CH2CHCHCH2/Mo(110) | detailed balance with unit sticking on optB88-vdW//rev-vdW-DF2 (remark: the same calculation in rev-vdW-DF2 missed its lab check on binding energies) | log10 of the desorption rate constant in s⁻¹ (200 °C) -10.7 | log10 of the desorption rate constant in s⁻¹ (300 °C) -5.6 | log10 of the desorption rate constant in s⁻¹ (400 °C) -2.0